| crystal | space group | theory | result |
|---|---|---|---|
| Cs1 K2 Ta1 Te4 | I-42m | r2SCAN+rVV10 | mean Bader charge on cesium atoms 0.75 e; mean Bader charge on potassium atoms 0.81 e; mean Bader charge on tantalum atoms 1.48 e; mean Bader charge on tellurium atoms -0.96 e |
| Al1 Si5 Sr4 Zn2 | P-6m2 | DFT-r2SCAN | mean Bader charge on strontium atoms 1.37 e; mean Bader charge on zinc atoms -0.31 e; mean Bader charge on aluminum atoms 1.25 e; mean Bader charge on silicon atoms -1.22 e |